Simulation summary

According to OFR2, IrRuY₈Se₆ in Immm has a density of states within about 0.4 eV of the Fermi level of 0.591 states/eV per atom.
At the SevenNet-l3i5 (machine-learned potential) level, an iron-on-nickel substitution in BiNiZr in F-43m (1 in 8) shows a substitution energy of 0.1 eV.
At the SevenNet-l3i5 (machine-learned potential) level, AlPd₆La₂ in P-3m1 shows a lowest optical phonon at the zone centre (negative if imaginary) of 71.28 cm⁻¹.
According to MACE-MPA-0 (machine-learned potential), Zr8N2O in C2/m has a bulk modulus of 137 GPa.